Cu2SnTe3 (space group Imm2) by DFT-r2SCAN → B0 51 GPa
triclinic Y7HfSi8O28 (space group P1, triclinic) by DFT-r2SCAN (remark: the magnetic order is undecided) → maximum local magnetic moment 0.29 μB, saturation magnetization 0.02 T
Co6Si2B (space group Imm2) by DFT-r2SCAN → atomic volume 10 Å³ per atom
cubic ScTi3N (space group Pm-3m, cubic), spin-unpolarized by DFT-r2SCAN → heat of formation -0.7 eV/atom
Sc2Ir5BeB2 (space group P4/mbm) by DFT-r2SCAN → B0 250 GPa
triclinic Y7TaSi8O28 (space group P1, triclinic) by DFT-HSE06 → calculated band gap 1.9 eV
Ag2MgGeSe4 (space group Pc) by the study of doping limits (r²SCAN+rVV10, against HSE06's band edges) → p-type doping limit relative to the valence band maximum 0.35 eV, n-type doping limit below the conduction band minimum 0.517 eV
triclinic Mg16Nb31VO96 (space group P1, triclinic) by DFT-r2SCAN → crystal density 4.95 g/cm³, energy relative to competing phases 2 meV/atom, cohesive energy (E_coh) 6.48 eV/atom